bare platinum(111), reaction MoO2Cl2 → MoO2Cl* + Cl*, simulation cell cross-section 1.07 nm² / r2SCAN+rVV10 (remark: not checked against measurements; its electronic state is in doubt) / ΔE_rxn (separated reactants → adsorbed products): -1.91 eV
amorphous InGaZnO4, O atom (of a hydroxyl; neighbours Ga at 2.00 Å (which has 5 O), In at 2.28 Å (5 O); H at 0.982 Å; 0.98 Å from the defect) at interstitial H (charge +1; as a hydroxyl; nearest metals Ga at 2.4 Å, In at 2.6 Å, Ga at 2.8 Å, Ga at 2.9 Å and Zn at 3.0 Å) / LAK ΔSCF on r2SCAN geometries (remark: a learned potential made the glass; includes a lasting rearrangement of the glass; without the cell's charged background, about 0.2 eV higher per unit of positive charge) / ΔEB(O 1s) with respect to the pristine-film O average: 1.07 eV
antipolar orthorhombic (Pbca) HfO2 with Al on 6.25% of the cation sites and F on 3.12% of the anion sites, stress-free, one quasi-random Hf30Al2O62F2 cell / GGA-PBEsol (remark: not checked against measurements) / energy relative to the polar orthorhombic Pca2_1 phase: -1.3 meV per formula unit
gas-phase electron-impact dissociative ionization As(NH2) + e⁻ → NH2⁺ + As + 2e⁻ / PBE0-D3(BJ)//ωB97X-D3(BJ) (remark: not checked against measurements; a ground state's spin is unsure) / thermochemical threshold Eth(0 K): 13.73 eV
the reaction NH2* + O* → NH* + OH* on Al-terminated Al3Ta(110) / optB88-vdW//rev-vdW-DF2 (remark: the same calculation in rev-vdW-DF2 missed its lab check) / activation energy Ea (reference: reactants adsorbed separately): 1.09 eV
aqueous cleavage of the Si-H bond of Si(SiH3)(CH3)(OH)-H (a cluster model of silicon with carbon) by water, microsolvated by 3 additional waters, in pure water, associative channel / DLPNO-CCSD(T)/CBS//B3LYP-D4 plus ωB97M-V/SMD solvation (remark: this method missed its lab check) / free energy of the pre-reaction complex with respect to the isolated reactants at 25 °C: 15.7 kJ/mol / free energy of the adduct intermediate relative to the isolated reactants at 25 °C: 122.9 kJ/mol / free-energy change at 25 °C on going from the separated reactants to the second transition state (in which Si–H breaks and 2 H transfers occur): 133.8 kJ/mol / Gibbs free energy change from the separated reactants to the product complex at 25 °C: -70.5 kJ/mol
gas-phase reaction ZnEt2(NHMe2) → ZnEt2 + HNMe2 / a collision-limit estimate on ωB97M-V//PBE0-D3(BJ) (remark: not checked against measurements; at the collision or kT/h limit) / log10 of an upper bound on the high-pressure rate constant in s⁻¹ at 200 °C: 13.0
O segregated to the coincidence interface between Ir(111) and TiN(001), Γ = 1/1.02 atoms/nm², 16:11 interface supercell, twisted by 4.3°, TiN lattice strained 3.6% and 0.3% / r²SCAN (remark: not checked against measurements; an idealized interface, with no sites tried inside the TiN) / surface segregation energy, substitutional solute in bulk Ir to the Ir fracture surface, negative if bound: -3.75 eV